First-principles data

PBEsol+DMFT predicts that W on the vanadium site in TiVMo6 [P4/mmm] (1 of 4 replaced) has a max. long-lived d moment (PM state) of 0.076 μB and a highest instantaneous on-site magnetic moment of the d electrons of 1.820 μB.
MVS gives Zr3Nb2Ge3 [P63/mcm] a density of electronic states g(E) within roughly 0.4 eV on either side of the Fermi level of 0.539 states/eV per atom.
AM05 gives Ta substituting for Ti (next to 6 Ga, 2 Ti and 4 Zn) in Ti5Zn2Ga5 [C2/m] (10% Ta) a density of electronic states g(E) within roughly 0.4 eV on either side of the Fermi level of 0.589 states/eV per atom.
WC predicts that In4SnTe5 [I4/mmm] has a density of electronic states g(E) within roughly 0.2 eV on either side of the Fermi level of 0.511 states/eV per atom.
DFT (LDA) gives a neutral missing Si atom (site 1 of 2) in ordered Sn0.25Si0.75O2 [C2] (supercell size: 24 atoms, reference: pure elements) (remark: doubtful: it includes the strain energy of another functional's geometry) an energy of formation of 16.88 eV.
DFT-PBEsol gives C on the N site (next to 4 Sc and 2 Y) in ordered YSc2.5Al0.5N4 [C2/m] (1 of 16 replaced) an energy of substitution of 4.12 eV.
hybrid DFT (HSE06) gives neutral antisite Sr on the Ir sublattice in Sr2CeIrO6 [P21/c] (supercell size: 40 atoms, reference: pure elements) (remark: doubtful: it includes the strain energy of another functional's geometry) an energy of formation of -2.12 eV.
r²SCAN+rVV10 gives La on the Hf site in 1T-HfSe2 [P-3m1] (1 of 9 replaced) (remark: doubtful: it includes the strain energy of another functional's geometry) an energy of substitution of 0.41 eV.
DFT-PBEsol gives a (010)-oriented FeCo5Ni12 surface [Cmmm] (10.5 Å slab) a density of electronic states g(E) within roughly 0.2 eV on either side of the Fermi level of 1.072 states/eV per atom, a spin polarization around the Fermi energy of -73.52 % and a max. atomic spin moment ms of 2.655 μB.
PBEsol+SOC gives a (101) slab of NbPd (film thickness ~9 Å, {111}-oriented with respect to the parent cubic axes) a theoretical energy gap of 0.00 eV.
DFT-PBEsol gives YRuGa3 [Pm-3m] a density of electronic states g(E) within roughly 0.4 eV on either side of the Fermi level of 0.412 states/eV per atom.
SevenNet-l3i5 (machine-learned potential) gives ZnTiO3 [P-1] a volume of 14.7 Å3/atom.
hybrid DFT (HSE06) gives a (10-11)-oriented Ag6Cu surface [R-3] (14.2 Å slab) a theoretical energy gap of 0.00 eV.
r²SCAN+rVV10 gives a (100)-oriented Fr2AgAuCl6 surface [I4/mmm] (7.2 Å slab) (remark: doubtful: it includes the strain energy of another functional's geometry) a surface energy of 0.23 J m-2.
r²SCAN+rVV10 gives a (100)-oriented W2CoPt surface [I4/mmm] (5.6 Å slab) a work function of 4.66 eV.
OFR2 gives InSn5O3F3Br3 [P1] (dopants on nearby sites) (remark: doubtful: it includes the strain energy of another functional's geometry) a pair binding energy (negative = bound) of -0.469 eV.
MS-B86bl predicts that a neutral Te interstitial in BeZnTe2 [P3m1] (supercell size: 36 atoms, reference: pure elements) (remark: doubtful: it includes the strain energy of another functional's geometry) has an energy of formation of 2.72 eV.
r²SCAN+SOC gives Sb on the Al site (site 1 of 3) in WAl5 [P6322] (1 of 30 replaced) a density of electronic states g(E) within roughly 0.4 eV on either side of the Fermi level of 0.230 states/eV per atom.
MACE-MPA-0 (machine-learned potential) gives a (001)-oriented Hg3ZrSe2Br6 surface [P21/c] (20.3 Å slab) a surface energy of 0.17 J m-2.
PET-OMAD-S (machine-learned potential) predicts that the (100) surface of LaIr2GeSi [I4mm] (8.3 Å film) has a surface energy of 1.69 J m-2.
HSE12s gives neutral interstitial H in LiFeO3 [R-3] (cell size N_atoms = 40) a theoretical energy gap between occupied and unoccupied states of 2.067 eV, a total spin moment ms of the cell of 1 μB and a max. atomic spin moment ms of 3.218 μB.
AM05 gives a (101)-oriented Zr4FeAg surface [P4/mcc] (8.4 Å slab) a theoretical energy gap of 0.00 eV.
hybrid DFT (HSE06) gives the (001) surface of TaAlB [Cmcm] (4.6 Å film) (remark: doubtful: it includes the strain energy of another functional's geometry) a surface energy of 2.67 J m-2.
DFT (LDA) gives Hf4AlP [I422] (remark: doubtful: it includes the strain energy of another functional's geometry) an E_f of -0.72 eV atom⁻¹.
r²SCAN+SOC predicts that Al substituting for Cd in NaCuCdS2 [P3m1] (1 in 9) has a theoretical widest DOS gap near the Fermi level EF of 0.350 eV and a theoretical energy gap between occupied and unoccupied states of 0.000 eV.
r²SCAN+D3(BJ)-ATM predicts that the (100) surface of Ti2Nb5Mo [I4/mmm] (11.4 Å film) has a density of electronic states g(E) within roughly 0.2 eV on either side of the Fermi level of 1.474 states/eV per atom.
In the lab, InGaO3 (β-Ga2O3 type, C2/m) shows a band gap of 3.3 eV (approximate). r²SCAN0 gives InGaO3 II a theoretical widest DOS gap near the Fermi level EF of 4.374 eV and a theoretical energy gap between occupied and unoccupied states of 4.374 eV.
DFT (r2SCAN) predicts that ScInZnSe3 [Cmcm] (remark: doubtful) has an electron band mass of 0.79 m₀.
DFT-PBEsol gives Ga4AlSb5 [I-4] a harmonic average of the effective mass of holes over crystal directions of 0.050 m₀, a VRH shear modulus G of 30.92 GPa, a Young's modulus E in the Hill approximation of 77.50 GPa, an elastic stiffness coefficient c11 of 87.59 GPa and an elastic stiffness coefficient c12 of 31.54 GPa.
DFT-PBEsol gives Pd3Cu4 [R-3] a cell parameter a of 11.02 Å and a c lattice constant of 5.103 Å.
OFR2 gives a (010) slab of PdZn5 (thickness: approx. 12 Å) a theoretical energy gap of 0.00 eV.
HSE06+D3(BJ) predicts that a 2D form of Hf2TaS3Se3 [R3] (1L nanosheet) (remark: doubtful: it includes the strain energy of another functional's geometry) has an E_f of -1.28 eV atom⁻¹.